Calculated properties

When the reaction O-Zr(NMe2)3* → O-Zr(NMe2)(NMeCH2)* + HNMe2 (hydrogen transfer between ligands; following O-H* + Zr(NMe2)4 → O-Zr(NMe2)3* + HNMe2; the grafted Zr is bonded to one O and one OH of the surface) on hydroxylated α-cristobalite SiO2(101) with 4.9 single silanols per nm² (1.63 nm² cell) is calculated with HSE06-D3(BJ)//r²SCAN+rVV10 (remark: not checked against measurements; other bonds change too), the reaction energy including product desorption is 0.93 eV, the E_rxn, adsorbed final state, no desorption is 0.31 eV and the E_des of the gaseous product is 0.62 eV.